Cu_La in hexagonal La2O3 (P-3m1) (net spin 1 μB at charge -1 and 0 μB at charge -2) was studied in r2SCAN meta-GGA (remark: it has rearranged away from the named sites; this method missed its lab check), where its (−/2−) double acceptor level above the valence band equals 1.84 eV and its (−/2−) double acceptor level below the conduction band equals 2.39 eV. a-In-Zn-O (In:Zn = 1:3) containing an O_i defect (at a site where it rests at charge 0 as a peroxide ion, with O bonded to Zn at 1.98 Å, Zn at 2.00 Å, and O bonded to Zn at 1.99 Å, In at 2.14 Å) was studied in r2SCAN meta-GGA (remark: a learned potential made the glass; not checked against measurements, and a related check on crystals missed; one site in one model; includes a lasting rearrangement of the glass), where its (0/2−) transition level above the valence band equals 0.57 eV. Within G0W0 from r²SCAN + r²SCAN relaxation energies, Sr on Al's site in InAl3P4 (P-43m) (an ordered alloy) (remark: the host's gap may be too narrow; not converged with the cell's size; not checked against measurements) is found to have an acceptor ionization energy (0/−) of 0.70 eV. Sn on Si's site next to interstitial Li in alpha-quartz SiO2 (P3221) (in its lowest form at each charge) was studied in r2SCAN meta-GGA (remark: not checked against measurements), where its (+/0) donor level above the valence band equals 3.83 eV, its pressure coefficient of the energy separation from the VBM up to the (+1/0) level equals 98 meV/GPa and its ∂(E_CBM − ε(+1/0))/∂P equals -5 meV/GPa. Br_F in orthorhombic YF3 (Pnma) (on the 4c site with 3 Y + 8 F neighbours at a mean 2.63 Å) was studied in HSE06 hybrid DFT (remark: a charge may not be stable; the host's gap may be too narrow), where its (2+/+) double donor level above the valence band equals 2.46 eV, its (2+/+) double donor level below the conduction band equals 7.77 eV, its (+/0) donor level above the valence band equals 2.62 eV and its donor ionization energy (+/0) equals 7.61 eV. Rh_i in α-Al2O3 (R-3c) (in its lowest form at each charge) was studied in HSE06 hybrid DFT (remark: not checked against measurements), where its (3+/2+) triple donor level above the valence band equals 3.36 eV, its pressure coefficient of the energy separation from the VBM up to the (+3/+2) level equals -9 meV/GPa and its ∂(E_CBM − ε(+3/+2))/∂P equals 61 meV/GPa. Interstitial Ti in alpha-SnO (P4/nmm) was studied in DD-RSH-CAM (remark: an unsure finite-size correction; a lower state may be missing; less sure for a partly filled d or f shell; the host's gap may be too wide; this method missed its lab check), where its (2+/+) double donor level above the valence band equals 0.39 eV. The B_C–Be_Si complex in 4H-SiC (in its lowest form at each charge) was studied in DD-r²SCAN (remark: not checked against measurements), where its (−/2−) double acceptor level above the valence band equals 2.17 eV, its pressure coefficient of the energy separation from the VBM up to the (-1/-2) level equals 0 meV/GPa and its ∂(E_CBM − ε(-1/-2))/∂P equals 3 meV/GPa. Sb substituting for S in free-standing monolayer 1T-ZrS2 was studied in r²SCAN+rVV10 + spin-orbit coupling (remark: such values missed their lab check), where its (2+/+) double donor level above the valence band equals 0.56 eV, its (2+/+) double donor level below the conduction band equals 0.94 eV, its (+2/+1) transition level referenced to vacuum equals -6.20 eV, its (+/0) donor level above the valence band equals 0.83 eV, its donor ionization energy (+/0) equals 0.66 eV and its (+1/0) transition level referenced to vacuum equals -5.93 eV. an extra Ag atom in amorphous SiBCN with 8% H (mean over cells' lowest sites) was studied in DD-PBE0 on r²SCAN geometries (remark: not checked against measurements; the glass is a bond-switching model; the guest binds to a flaw of the glass in some cells; a charge between them is left out, as it didn't stay on the guest), where its (+/−) transition level above the valence band equals 2.17 eV. Within G0W0 from r²SCAN + r²SCAN relaxation energies, Au_i in Zn7MgSe8 (F-43m) (an ordered alloy) (remark: a lower state may be missing; spin-orbit coupling matters here, and is left out; less sure for a partly filled d or f shell; a charge may not be stable; the host's gap may be too narrow; not converged with the cell's size; not checked against measurements) is found to have an acceptor ionization energy (0/−) of 2.69 eV. Pd_In in InP (in its lowest form at each charge) was studied in DD-r²SCAN (remark: the spin is unsure), where its acceptor ionization energy (0/−) equals 0.78 eV, its pressure coefficient of the energy separation from the VBM up to the (0/-1) level equals -4 meV/GPa and its ∂(E_CBM − ε(0/-1))/∂P equals 91 meV/GPa. Within DD-RSH-CAM, vanadium on the gallium site in Al3GaP4 (P-43m) (an ordered alloy) (remark: less sure for a partly filled d or f shell; this method missed its lab check) is found to have an acceptor ionization energy (0/−) of 1.84 eV and a (0/−) acceptor level below the conduction band of 0.62 eV. Within r2SCAN meta-GGA, the Ti_Al–Zr_Al complex in AlN (in its lowest form at each charge) (remark: not checked against measurements) is found to have a (+/0) donor level above the valence band of 3.41 eV, a pressure coefficient of the energy separation from the VBM up to the (+1/0) level of 3 meV/GPa and a ∂(E_CBM − ε(+1/0))/∂P of 39 meV/GPa. NH3 substituting for S in freestanding monolayer 2H-WS2 was studied in HSE06 hybrid DFT (remark: such values missed their lab check), where its (2+/+) double donor level above the valence band equals -0.48 eV, its (2+/+) double donor level below the conduction band equals 2.84 eV and its (+2/+1) transition level referenced to vacuum equals -6.59 eV. Within DD-r²SCAN, the F_i–H_i complex in GaN (net spin 1 μB at charge +1 and 0 μB at charge 0, in a metastable form at charge 0) (remark: the same atoms are lower as another defect) is found to have a (+/0) donor level above the valence band of 0.59 eV and a donor ionization energy (+/0) of 3.10 eV. Within r2SCAN meta-GGA, C on N's site in h-BN (P63/mmc) (net spin 1 μB at charge 0 and 0 μB at charge -1) (remark: this method missed its lab check) is found to have an acceptor ionization energy (0/−) of 1.92 eV and a (0/−) acceptor level below the conduction band of 2.86 eV. Within DD-r²SCAN, the P_Si–O_i complex in β-Si3N4 (net spin 1 μB at charge -2 and 0 μB at charge -3, in a metastable form at charge -3) (remark: one charge is never the lowest (negative U)) is found to have a (2−/3−) triple acceptor level above the valence band of 5.41 eV and a (2−/3−) triple acceptor level below the conduction band of 1.54 eV. Within G0W0 from r²SCAN + r²SCAN relaxation energies, Cl_i in ZnMgO2 (Pmc21) (an ordered alloy) (remark: a lower state may be missing; a charge may not be stable; the host's gap may be too narrow; the carriers probably lie mostly on the host's atoms; the guest may have taken a host atom's site; not converged with the cell's size; not checked against measurements) is found to have an acceptor ionization energy (0/−) of 2.43 eV. Mo_C in C (Fd-3m) (in its lowest form at each charge) was studied in r2SCAN meta-GGA, where its (+/0) donor level above the valence band equals 0.28 eV, its pressure coefficient of the energy separation from the VBM up to the (+1/0) level equals 1 meV/GPa and its ∂(E_CBM − ε(+1/0))/∂P equals 4 meV/GPa. an adatom of Ni on free-standing monolayer 1T-SnSe2 was studied in r²SCAN+rVV10 + spin-orbit coupling (remark: the adatom has sunk in, nearly as a split interstitial; such values missed their lab check), where its (+/0) donor level above the valence band equals 0.40 eV, its donor ionization energy (+/0) equals 0.68 eV and its (+1/0) transition level referenced to vacuum equals -5.90 eV. Within DD-r²SCAN, Ta_Ga in monoclinic Ga2O3 (on the Ga site with 6 O neighbours at a mean 2.00 Å, net spin 0 μB at charge +2 and 1 μB at charge +1) is found to have a (2+/+) double donor level above the valence band of 4.46 eV and a (2+/+) double donor level below the conduction band of 1.08 eV. C_i in ZnTe was studied in HSE06 hybrid DFT (remark: a lower state may be missing; spin-orbit coupling matters here, and is left out; this method missed its lab check), where its (−/2−) double acceptor level above the valence band equals 1.77 eV and its (−/2−) double acceptor level below the conduction band equals 0.56 eV. F on S's site in Ge4SeS3 (P-1) (an ordered alloy, on the 2i site with 3 Ge neighbours at a mean 2.44 Å) was studied in DD-RSH-CAM (remark: this method missed its lab check), where its (+/−) transition level above the valence band equals 0.97 eV and its (+/−) transition level below the conduction band equals 0.60 eV. Within HISS, Pd_Ga in CuAu-I ordered GaInAs2 (net spin 0 μB at charge +1 and 1 μB at charge 0) (remark: this method missed its lab check) is found to have a (+/0) donor level above the valence band of 0.04 eV and a donor ionization energy (+/0) of 0.91 eV. Within HSE06 on r²SCAN geometries, an interstitial Ge atom in amorphous SiOC with 9% C and no H (mean over cells' lowest sites) (remark: not checked against measurements; the glass is a bond-switching model; a charge between them is left out, as it didn't stay on the guest) is found to have a (2+/0) transition level above the valence band of 2.59 eV. Within r²SCAN with HSE06 band edges + a polaron self-interaction correction, Sr_Al in Al3InAs4 (P-43m) (an ordered alloy) (remark: this method missed its lab check) is found to have an acceptor ionization energy (0/−) of 0.61 eV and a (0/−) acceptor level below the conduction band of 1.54 eV. Within HSE06 on r²SCAN geometries, an additional palladium atom in the amorphous HfO2 matrix (mean over cells' lowest sites) (remark: not checked against measurements; a learned potential made the glass; an electronic state is unsure) is found to have an acceptor ionization energy (0/−) of 4.66 eV. Within PBEsol on r²SCAN geometries, an additional ruthenium atom in the amorphous MgAl2O4 matrix (mean over cells' lowest sites) (remark: not checked against measurements; a learned potential made the glass) is found to have a (4+/3+) transition level above the valence band of 0.32 eV, a (3+/2+) triple donor level above the valence band of 0.89 eV, a (2+/0) transition level above the valence band of 1.82 eV and an acceptor ionization energy (0/−) of 3.33 eV. The B_Si–Ga_Si complex in Si (net spin 0 μB at charge 0 and 1 μB at charge -1) was studied in HSE06 hybrid DFT (remark: the spin is unsure), where its acceptor ionization energy (0/−) equals 0.23 eV and its (0/−) acceptor level below the conduction band equals 0.91 eV. Within HSE06 hybrid DFT, the La_Hf–W_Hf complex in ZrHfO4 (Pc) (an ordered alloy, in its lowest form at each charge) (remark: its two charges lie on unlike sites or axes; not checked against measurements) is found to have an acceptor ionization energy (0/−) of 3.72 eV, a pressure coefficient of the energy separation from the VBM up to the (0/-1) level of 13 meV/GPa and a ∂(E_CBM − ε(0/-1))/∂P of -2 meV/GPa. Within r²SCAN+rVV10 on r²SCAN geometries, an extra Ge atom in OSG (SiCOH) with a methyl group on every Si (mean over cells' lowest sites) (remark: not checked against measurements; the glass is a bond-switching model) is found to have a (2+/0) transition level above the valence band of 1.53 eV.